DFT results

* Ge5SSe4 in I4/m: DFT-r2SCAN energy of formation -0.1 eV per atom
* CuSiF₆ in P-31c: mBEEF (remark: doubtful: it includes the strain energy of another functional's geometry) energy of formation -2.7 eV per atom
* UCoSb₂ in P4/nmm: DFT-PBEsol (remark: not the ground state) energy of formation -0.2 eV per atom
* Zn₅Hg₂Se₇ in R3m: DFT-HSE06 energy of formation -0.7 eV per atom
* CaCoCu₄O₆ in Pmm2: DFT-PBEsol energy of formation -1.0 eV per atom
* Cs2WO3 in P-62c: DFT-PBEsol energy of formation -1.8 eV per atom
* Nb₃IrPdIn₃ in P-6: SevenNet-l3i5 (machine-learned potential) energy of formation -0.2 eV per atom
* Ag₃Ge in Pm-3m: r2SCAN+rVV10 (remark: doubtful: it includes the strain energy of another functional's geometry) energy of formation 0.1 eV per atom